Within PET-MAD-S 1.6 (machine-learned potential), Ag2 Cd1 Se4 Si1 in I-4, tetragonal is found to have a volume of 26 Å³/atom.

Be2 Mg1 O5 Zn2 in Cm, monoclinic was studied in DFT-PBEsol, where its volume equals 10 Å³/atom.